cleavage of cyclo[CH(SiCl2)CHCHCHCH]* into C5H5* and SiCl2* on the Si-terminated (10-11) facet of hexagonal-phase MoSi2 / optB88-vdW//rev-vdW-DF2 (remark: the same calculation in rev-vdW-DF2 missed its lab check) / activation energy (Ea) relative to the adsorbed reactant state: 1.08 eV
Ni in place of one Ir atom 3.5 Å below the Si-terminated IrSi(011) surface, axes b < a < c / rev-vdW-DF2 (remark: this method missed its lab check on pure metals) / substitution energy relative to bulk Ir and ferromagnetic bulk Ni: 0.00 eV
bulk SiGe (F-43m) in which 1.56% of the silicon sites are occupied by gallium (impurity density 3.7×10²⁰ cm⁻³), atomically ordered alloy, neutral dopants on a regular lattice, r2SCAN cell of the dopant-free crystal, SOC off / LAK on r2SCAN geometries (remark: not checked against measurements) / height of the valence-band maximum (VBM) above the Fermi energy: 0.182 eV / εc − εF: 1.243 eV
free pair of neutral chlorine and technetium atoms, energetically most favorable electronic state identified / scalar-relativistic r2SCAN / highest occupied one-electron energy level at an internuclear separation of 0.25 Å: -4.84 eV / highest occupied one-electron energy level at an internuclear separation of 0.3 Å: -5.06 eV / highest occupied one-electron energy level at an internuclear separation of 0.35 Å: -5.21 eV / highest occupied one-electron energy level at an internuclear separation of 0.4 Å: -5.24 eV / highest occupied one-electron energy level at an internuclear separation of 0.45 Å: -5.04 eV / highest occupied one-electron energy level at an internuclear separation of 0.5 Å: -4.70 eV
indium(III) phosphide in F-43m, stretched along [221], otherwise unconstrained / GGA-PBEsol / Cauchy stress at 1% tensile strain: 0.96 GPa / Cauchy stress at 2.5% tensile strain: 2.36 GPa / Cauchy stress at 5% tensile strain: 4.57 GPa / Cauchy stress at 7.5% tensile strain: 6.57 GPa / Cauchy stress at 10% tensile strain: 8.28 GPa / Cauchy stress at 12.5% tensile strain: 9.70 GPa
vacancy-compensated Sr-doped Pca2₁ HfO2, Sr on 3.12% of cation sites and vacancies on 1.56% of O sites, (001)-oriented film, ε = -1% (biaxial), one Hf31SrO63 special quasirandom structure, monodomain, x1 along the long cell axis, x3 along P referenced to fluorite / GGA-PBEsol (remark: not checked against measurements) / elastic tensor component C11: 406 GPa / elastic tensor component C22: 377 GPa / elastic tensor component C33: 386 GPa / elastic tensor component C23: 132 GPa / elastic tensor component C13: 129 GPa / elastic tensor component C12: 168 GPa
free pair of neutral fluorine and sulfur atoms, vs. Ecm, classical scattering on the repulsive part of V(r), lowest state found / scalar-relativistic ωB97M-V (remark: not checked against measurements) / MTCS at 100 eV: 2.05 Å² / MTCS at 300 eV: 1.23 Å² / MTCS at 1000 eV: 0.526 Å² / MTCS at 3000 eV: 0.210 Å²
a-InGaZnO4 (cooling rate 3 K/ps), Ga atom (bonded to 4 O at 1.85 to 1.93 Å), quenched sample no. 2, free of defects / r2SCAN with semicore states (remark: such values missed their lab check; a learned potential made the glass) / quadrupole interaction constant C_Q of the ⁷¹Ga nucleus: 36.2 MHz
SiBr3I adspecies on the Si termination of C54 TiSi2(111) / optB88-vdW//rev-vdW-DF2 (remark: the same calculation in rev-vdW-DF2 missed its lab check) / E_ads (negative if bound): -0.63 eV / formation energy (gas-phase reference states: HBr, SiH4, HI, H2): -3.62 eV
clean AlN(0001)-(2×2) surface with Al adatoms, reaction N2H4(g) → N2H3* + H* (dissociative adsorption; N2H3 goes to the Al rest atom and H to the Al adatom) at an adatom and the nearest rest atom (bare Al and bare Al), 1.00 nm² slab cell / r2SCAN+rVV10 (remark: this method missed its lab check on barriers) / activation barrier from the adsorbed state: 0.71 eV / ETS relative to separated reactants: -1.37 eV / reverse barrier: 1.21 eV
CH2NH adsorbed on the Ni/Si termination of NiSi(111) / rev-vdW-DF2 (remark: this method missed its lab check) / E_ads (negative if bound): -2.44 eV / formation energy w.r.t. CH4(g) + NH3(g) + H2(g): -0.04 eV
bare GaAs(111)B surface in its (2×2) phase, reaction Al(CH3)3(g) → Al(CH3)2* + CH3* (dissociative adsorption) at two atoms of one trimer (bare As and bare As), 1.66 nm² slab cell / r2SCAN+rVV10 / transition-state interatomic distance of the Al–As bond made in the reaction: 2.60 angstrom / transition-state interatomic distance of the C–As bond made in the reaction: 2.22 angstrom / R(Al-C) in the transition-state geometry, bond broken: 2.32 angstrom / lower bound on the imaginary vibrational wavenumber of the transition state: 169 1/cm
fluorinated bixbyite In2O3(111), with 3.4 F per nm², reaction In(Me2amd)3* → In vacancy + In(Me2amd)3(g) (Me2amd = N,N'-dimethylacetamidinate) at a top In atom (originally bonded to 3 O and 3 F), 1.78 nm² cell / HSE06-D3(BJ)//r2SCAN+rVV10 (remark: not checked against measurements; a state may be metastable) / etch product desorption energy: 3.48 eV
gas-phase reaction Zn(dmp)2 → Zn(dmp) + dmp, dmp: 3-dimethylaminopropyl / PBE0-D3(BJ) / R(Zn-C_LG) in the reactant, LG = leaving group: 1.984 angstrom / R(Zn-N_LG) in the reactant, LG = leaving group: 2.370 angstrom / total Wiberg-Mayer bond order to the leaving ligand: 0.56 / QTAIM charge of the leaving ligand in the reactant: -0.44 e / De to unrelaxed fragments: 370 kJ mol⁻¹
rhodium silicide in Pnma, B interstitial (B_i), lowest-energy site, B coordinated by 4 Si and 5 Rh / r²SCAN / Bader charge on B: -0.41 e / volume of the B atom's Bader basin: 7.4 Å^3
rutile-type TiO2 with 2 substitutional Al on the Ti sublattice and 1 vacancy on the O sublattice per 16-formula-unit cell, lowest arrangement found, (101) film at 0% biaxial strain, space group Cm, the ideal rutile cell's axes / GGA-PBEsol (remark: not checked against measurements; functionals give different space groups; for one orientation of the dopants; undoped rutile TiO2 comes out much too soft; includes local shifts around the defects) / average Ti polar off-centering along a: 0.036 angstrom / average polar displacement of Ti along b: 0.036 angstrom / average polar shift of Ti in the c direction: 0.035 angstrom
NH2/NH-terminated β-Si3N4(0001) with 6.0 NH2 nm⁻² and 6.0 NH nm⁻², N atom (in C8H24N4Ta; bonded to 2 C and Ta; accepting an H bond from N; one of 4 alike) of the adsorbed product of the step N-H* + Ta(NMe2)5 → N-Ta(NMe2)4* + HNMe2, adsorbate coverage of 0.67 per nm² / r2SCAN+rVV10 (remark: the product may have lower forms) / N-C bond distance: 1.46 angstrom / N-Ta bond distance: 2.10 angstrom / accepted H-bond length (H···acceptor, N donor): 2.40 angstrom / vertical offset Δz from the highest non-H atom of the pre-adsorption surface: 2.6 angstrom
face-centered cubic elemental silver, Cu on a lattice site (Cu_Ag) / r²SCAN (remark: the same calculation in PBEsol missed its lab check) / relaxation volume: -5.3 Å^3 / dE_f/dε for biaxial strain in the (111) plane, tension positive: 38 meV/% / dE_f/dε (uniaxial stress ∥ [100], tensile ε > 0): 5 meV/%
wurtzite-structure ZnO with 16.7% of its cation sites occupied by Mg, (0001) film, -2% biaxial strain, one Zn40Mg8O48 SQS, lowest-barrier unconstrained switching path found, 48 f.u. / HSE06 on r2SCAN+rVV10 geometries (remark: not checked against measurements) / energy barrier for polarization reversal: 58.8 meV per formula unit
SnF4/Cu(111), clean surface, molecularly adsorbed at 1.14 per nm² / rev-vdW-DF2 (remark: partly dissociated, with a bond stretched by over 18%) / minimum F-Cu distance between adsorbate F and surface Cu: 2.00 angstrom
amorphous SiO2 surface bearing 4.1 OH groups per nm², reaction Ru(C6H6)(chd) → Ru(C6H6)* + chd (Ru(C6H6)(chd) = (benzene)(1,3-cyclohexadiene)ruthenium) at a full inhibitor layer of bis(dimethylamino)dimethylsilane (bound by SiMe2(NMe2)2 + H* → SiC4H12N* + C2H7N; 2.1 per nm²), less one molecule per cell,, lateral cell area: 1.45 nm² / HSE06-D3(BJ)//r2SCAN+rVV10 (remark: not checked against measurements; one patch of a glass that a learned potential made; other bonds change too; the reference layer relaxed to a lower form; the slab has a lower form) / overall reaction energy, separated reactants to separated products: 1.45 eV
the reaction IrO(CH2CHCH2)* → IrO* + CH2CHCH2* on Ir(211) / optB88-vdW//rev-vdW-DF2 (remark: this method puts whole depositions too far uphill) / reaction energy with each species adsorbed separately: -1.03 eV
freestanding (111)-oriented film of cubic ZrO2 (P-43m, 5 cation layers thick), at +3% biaxial strain, bare, held to its symmetry / LDA on r2SCAN+rVV10 geometries (remark: not checked against measurements; keeps its phase only while its symmetry is held) / surface energy (mean of both faces, relative to the equally strained crystal): 1.57 J/m2 / total energy referenced to the zero-strain bulk monoclinic phase (space group P21/c): 618.1 meV per cation / vacuum level offset ΔE_vac (positive polar face minus negative polar face): 0.09 eV
amorphous ZrO2 on an amorphous Al2O3 substrate, O vacancy (charge +1; spin moment 1 μB; 3.1 Å into the amorphous ZrO2 from the interface; nearest its centre are Zr at 2.4 Å, Zr at 2.4 Å and O at 2.5 Å) in a stack / PBEsol on HSE06 geometries (remark: atoms' shifts narrowly missed their lab check; one small model of the interface; includes a wider rearrangement of the stack) / defect-induced initial-state O 1s binding-energy shift for one atom 3.7 Å from the defect center (lower-valued of 2 site types at that distance): 0.09 eV / initial-state O 1s BE shift due to the defect for the atom with the higher of 2 distinct values 3.7 Å from its center: 0.24 eV / defect-induced initial-state Al 2p core-level shift for one atom 3.7 Å from the defect center: 0.10 eV / defect-induced initial-state O 1s core-level shift for one atom 3.8 Å from the defect center: 0.13 eV